[PBE0-D3(BJ)//ωB97X-D3(BJ)] gas-phase ligand exchange Rh(Me-amd)(CO)2 + SiH3N(CH3)2 → Rh(N(CH3)2)(CO)2 + SiH3N(C(CH3)(NCH3))(CH3), Me-amd: N,N'-dimethylacetamidinate (remark: not checked against measurements): transition-state enthalpy at 298 K (relative to the separated reactants, singlet path, step 1 of 2) = 17.2 kJ/mol
[PW6B95-D3(BJ)//ωB97X-D3(BJ)] In(CH3)3 + Si2Cl6 → In(SiCl3)(CH3)2 + SiCl3CH3 (silylation, gas phase) (remark: not checked against measurements; a lower saddle may exist): transition-state enthalpy at 298 K (relative to the separated reactants, singlet path, step 2 of 2) = 27.0 kJ/mol
[PW6B95-D3(BJ)//ωB97X-D3(BJ)] bimolecular gas-phase exchange ScCl3 + SiF4 → ScCl2F + SiClF3 (remark: not checked against measurements; the saddle lies below the separated products; part of the path wasn't followed, so the barrier may be higher): transition-state enthalpy at 298 K (relative to the separated reactants, singlet path) = 2.4 kJ/mol
[PBE0-D3(BJ)//ωB97X-D3(BJ) (ωB97X-V for some structures)] the gas-phase oxygen transfer Ru(cymene) + N2O → RuO(cymene) + N2, cymene: p-cymene (remark: the same calculation in ωB97M-V missed its lab check on activation energies; a far lower saddle may exist): transition-state enthalpy at 298 K (relative to the separated reactants, triplet path, step 2 of 2) = -72.3 kJ/mol